## beryllium-doped GaAs with a dopant concentration of 10^19.08 cm⁻³, annealed at 475 °C after growth at 800 °C, an anion share of 0.37 and a hydrogen partial pressure of 10^−1 bar
HSE (33% exact exchange) defect energies in mass action results
log10 of the hole concentration in cm⁻³: 19.08
base-10 logarithm of the compensating charge per cubic centimeter: 14.3

## Nb-doped WS₂ (10^20.46 cm⁻³) grown at 775 °C with an anion share of 1
VASP (PBEsol with hybrid band edges) results
remark: an upper limit
base-10 logarithm of the compensating charge per cubic centimeter: 12

## MgPd₂Tl intermetallic (Fm3̄m), (1 1 1) face
r2SCAN+rVV10 results
surface energy per unit area: 1.34 J/m²

## Mg6Zr2H (P3m1)
DFT (r2SCAN) results
E_form: -0.06 eV atom⁻¹